Task: estimate the optB88-vdW result for intermetallic SrScGa$_{8}$ [C2/m, monoclinic].
Answer: calculated bandgap 0.00 eV